When the (11-20) surface of CsMnInCl6 in P312 (13.1 Å film) is calculated with r²SCAN, the surface energy is 0.17 J/m².
When a neutral aluminum-on-silver antisite (Al_{Ag}) (next to 4 Ag and 6 Al) in YAg5Al7 in C2 (26-atom supercell) is calculated with HSE06, the density of states within about 0.4 eV of the Fermi level is 0.230 states/eV per atom.
We ran PBEsol on Pb4SSe2Te in P4/mmm (remark: without LO-TO splitting) and found that its highest zone-center phonon is 182 cm⁻¹.
When a nitrogen-on-oxygen substitution (N_{O}) (site 3 of 4) in YScTi2O7 in C2 (with 14.3% nitrogen) is calculated with LDA, the net spin moment of the cell is 1 μB and the largest spin moment on one atom is 0.270 μB.
When a (1 1 0) slab of ordered PbSn2S1.5Se1.5 in P2/m (10.8 Å thick film) is calculated with LDA (remark: doubtful: it includes the strain energy of another functional's geometry), the surface energy is 0.48 J/m².
When SnGe8Si3 in P1 is calculated with TM, the computed gap between filled and empty levels is 0.184 eV.
We ran PBEsol on the (110) surface of Ba2CaFeO6 in Fm-3m (5.8 Å film) and found that its mean distance to the nearest neighbour is 2.020 Å, its distance between the film's outermost nuclei is 4.831 Å and its shortest distance between two atoms is 1.663 Å.
When La9In3O2 in P-3m1 is calculated with HSE06, the density of states within about 0.4 eV of the Fermi level is 0.674 states/eV per atom.
We ran PBEsol on a (11-20) slab of BeCd4SSe4 in R3m (6.2 Å thick film) and found that its surface energy is 0.33 J/m².
We ran rev-vdW-DF2 on a neutral Zr-on-Pt antisite (next to 6 Te) in ZrPt2S2Te4 in P3m1 (36-atom cell, from the pure elements) and found that its formation energy is -0.74 eV.
We ran PET-OMAD-S (machine-learned potential) on Ti2ZrMoC4 in R3m and found that its lowest optical phonon at the zone centre (negative if imaginary) is 128.5 cm⁻¹.
When a neutral iron-site vacancy (V_{Fe}) (site 1 of 2) in FeNi2 in P-62m (supercell of 27 atoms, under iron-rich conditions) is calculated with r²SCAN, the formation energy is 1.39 eV.